DFT results

When tellurium-doped GaP (F-43m) with a dopant concentration of 7.7×10²⁰ atoms/cm³ (3.12% of the phosphorus replaced) (periodic array of neutral dopants, at the undoped r2SCAN lattice, no spin-orbit coupling) is calculated with TASK on r²SCAN geometries (remark: not checked against measurements), the shift of the valence band edge on doping (aligned at the host's cores) is -0.026 eV, the spectral weight kept by the valence band edge is 99 %, the share of the valence band edge on Te is 3.3 %, the shift of the conduction band edge on doping (aligned at the host's cores) is -0.086 eV, the spectral weight kept by the conduction band edge is 95 % and the share of the conduction band edge on Te is 2.5 %.
When CdTe (F-43m) with N on 1.56% of the Te sites (2.3×10²⁰ cm⁻³) (periodic array of neutral dopants, at the undoped r2SCAN+rVV10 lattice, no spin-orbit coupling) is calculated with LAK on r²SCAN geometries (remark: not checked against measurements), the shift of the valence band edge on doping (aligned at the host's cores) is 0.003 eV, the spectral weight kept by the valence band edge is 97 %, the share of the valence band edge on N is 1.4 %, the shift of the conduction band edge on doping (aligned at the host's cores) is -0.133 eV, the spectral weight kept by the conduction band edge is 88 % and the share of the conduction band edge on N is 2.0 %.
We ran r²SCAN on InSb (F-43m) with Pb on 3.12% of the In sites (4.5×10²⁰ cm⁻³) (periodic array of neutral dopants, at the undoped r2SCAN+rVV10 lattice, no spin-orbit coupling) (remark: not checked against measurements; its carriers are neither clearly free nor bound) and found that its shift of the valence band edge on doping (aligned at the host's cores) is -0.015 eV, its spectral weight kept by the valence band edge is 100 % and its share of the valence band edge on Pb is 0.6 %.
We ran LAK on r²SCAN geometries on In$_{2}$O$_{3}$ (space group Ia-3) with 6.25% of the In atoms replaced by B (1.9×10²¹ cm⁻³) (periodic array of neutral dopants, site beside 6 O, at the undoped r2SCAN lattice, site symmetry 1, no spin-orbit coupling) (remark: not checked against measurements; another form is close in energy, and other methods may prefer it) and found that its shift of the valence band edge on doping (aligned at the host's cores) is 0.061 eV, its spectral weight kept by the valence band edge is 50 %, its share of the valence band edge on B is 0.0 %, its shift of the conduction band edge on doping (aligned at the host's cores) is 0.063 eV, its spectral weight kept by the conduction band edge is 90 % and its share of the conduction band edge on B is 0.6 %.